DFT results

When rhombohedral Ni2Cu3Al3 (space group R-3m) is calculated with DFT (r2SCAN), the ΔHf is -0.41 eV/atom.